Y2Ag6Al (P-3m1) by r²SCAN → interband ε2 (0.5 eV) 123, interband ε2 (0.75 eV) 63, interband ε2 (1 eV) 55, interband ε2 (1.25 eV) 33, interband ε2 (1.5 eV) 24, interband ε2 (2 eV) 9.7
Mg5ZnGa6 (Immm, orthorhombic) by r²SCAN → interband ε2 (3 eV) 11, interband ε2 (5 eV) 2.0
Sc4HfN5 (Immm, orthorhombic) by r²SCAN → interband ε2 (3 eV) 4.0, interband ε2 (5 eV) 5.8
Ba2Pd5In4 (Fmmm, orthorhombic) by r²SCAN → interband ε2 (0.5 eV) 77, interband ε2 (0.75 eV) 67, interband ε2 (1 eV) 37, interband ε2 (1.25 eV) 22, interband ε2 (1.5 eV) 15, interband ε2 (2 eV) 10
ZrZnAl (P-6m2, hexagonal) by r²SCAN → interband ε2 (3 eV) 13, interband ε2 (5 eV) 12
AgZn2MnS4 (I-42m) by r²SCAN → interband ε2 (0.5 eV) 13, interband ε2 (0.75 eV) 8.4, interband ε2 (1 eV) 5.3, interband ε2 (1.25 eV) 3.3, interband ε2 (1.5 eV) 1.4, interband ε2 (2 eV) 0.52
Ca3IrAg2 (Cmmm, orthorhombic) by r²SCAN → interband ε2 (3 eV) 5.4, interband ε2 (5 eV) 4.6
PbTcO3 (Fd-3m, cubic) by r²SCAN → interband ε2 (0.5 eV) 20, interband ε2 (0.75 eV) 12, interband ε2 (1 eV) 6.8, interband ε2 (1.25 eV) 6.1, interband ε2 (1.5 eV) 6.6, interband ε2 (2 eV) 3.7
PdAl4Si (I4_1/amd, tetragonal) by r²SCAN → interband ε2 (3 eV) 21, interband ε2 (5 eV) 6.3
CaTaNb2O8 (Cmmm, orthorhombic) by r²SCAN → interband ε2 (3 eV) 0.03, interband ε2 (5 eV) 6.3
HfZnAl (P-6m2) by r²SCAN → interband ε2 (3 eV) 16, interband ε2 (5 eV) 13
Y4Bi2AsS (P2/m, monoclinic) by r2SCAN+rVV10 → interband ε2 (3 eV) 12, interband ε2 (5 eV) 9.0
La2PdPt4Al3 (P-4m2, tetragonal) by r²SCAN → interband ε2 (0.5 eV) 95, interband ε2 (0.75 eV) 60, interband ε2 (1 eV) 37, interband ε2 (1.25 eV) 30, interband ε2 (1.5 eV) 21, interband ε2 (2 eV) 15
InTeS2 (R-3m, rhombohedral) by r2SCAN+rVV10 → interband ε2 (3 eV) 10, interband ε2 (5 eV) 6.6
Am2Ti2O5S2 (I4/mmm, tetragonal) by r²SCAN → interband ε2 (3 eV) 1.9, interband ε2 (5 eV) 7.8
ZrPd5Ge (P4/mmm, tetragonal) by r²SCAN → interband ε2 (0.5 eV) 9.0, interband ε2 (0.75 eV) 16, interband ε2 (1 eV) 21, interband ε2 (1.25 eV) 31, interband ε2 (1.5 eV) 35, interband ε2 (2 eV) 34